Calculated properties

YAl3N4 (space group Cm), Ga on Al's site, an ordered alloy, on the 2a site with 4 N neighbours at a mean 1.96 Å / DFT-HSE06 (remark: this charge state isn't settled) / nearest-neighbor Ga-N distance (charge state +1): 1.96 Å / Ga dopant offset from the lattice site at q = +1: 0.11 Å / nearest-neighbor Ga-N distance (charge state 0): 1.97 Å / Ga dopant offset from the lattice site at q = 0: 0.01 Å
h-boron nitride (space group P63/mmc), Ga-on-B substitution / r²SCAN+rVV10 / nearest-neighbor Ga-N distance (charge state +1): 1.80 Å / Ga dopant offset from the lattice site at q = +1: 1.13 Å / nearest-neighbor Ga-N distance (charge state 0): 1.80 Å / Ga dopant offset from the lattice site at q = 0: 1.06 Å / nearest-neighbor Ga-N distance (charge state -2): 1.90 Å / Ga dopant offset from the lattice site at q = -2: 1.04 Å